Compound	System	Theory	Remark	E$_{bind}$ (> 0 if bound) relative to interstitial F 5.8 Å into amorphous In$_2$O$_3$, E$_F$ at VBM (a-In$_2$O$_3$) [eV]	Binding energy relative to interstitial F 5.8 Å into amorphous In$_2$O$_3$, bound positive, midgap Fermi level of amorphous In$_2$O$_3$ [eV]	Binding energy (positive if bound) relative to interstitial F 5.8 Å into the amorphous In$_2$O$_3$, Fermi level at the CBM of amorphous In$_2$O$_3$ [eV]
substitutional C on an O site with added F near the amorphous HfO$_2$/amorphous In$_2$O$_3$ interface	6.4 Å into the amorphous In2O3 from interface 1	HSE06 hybrid DFT	one site in one model; includes a wider rearrangement of the stack; an unsure charge correction; not checked against measurements	-4.42	-2.38	-1.77